Simulation summary

We ran r2SCAN+D4 on the (100) surface of ordered In0.5Ga0.5Sb [Pmn21, orthorhombic] (8.9 Å thick film) (remark: doubtful: it includes the strain energy of another functional's geometry) and found that its surface energy is 0.48 J/m2.
We ran PBEsol on a neutral arsenic vacancy in ordered InP0.5As0.5 [P-4m2, tetragonal] (32-atom supercell, elemental reference states) (remark: doubtful) and found that its defect formation energy is 2.24 eV.
We ran PBE+D3(BJ) on In2PBr [Pmn21, orthorhombic] and found that its mean electron mass is 0.30 m_e.
We ran PET-OMAD-S (machine-learned potential) on TaSnTe4 [P2/m, monoclinic] (remark: doubtful: it includes the strain energy of another functional's geometry) and found that its energy of formation is -0.21 eV/atom.
When the (11-20) surface of ZnZrO3 [R3c, rhombohedral] (7.9 Å thick film) is calculated with PBEsol, the calculated smallest direct gap is 3.248 eV.
We ran HSE06 on a sheet of MgGeBr6 [R3] (1 layer) and found that its electron affinity is 5.32 eV.
When rhombohedral BaTiO3 [R3m] (under +1.2% of biaxial strain in the (0001) plane) is calculated with r2SCAN, the calculated widest gap near the Fermi level is 2.947 eV and the calculated gap between filled and empty levels is 2.947 eV. Experiment gives unstrained BaTiO3 (P4mm) a band gap of 3.3 eV.
When the (10-11) surface of 3R-CaSi2 (12.9 Å thick film) is calculated with PBEsol, the mean distance to the nearest neighbour is 2.582 Å, the distance between the film's outermost nuclei is 10.60 Å and the shortest distance between two atoms is 2.354 Å.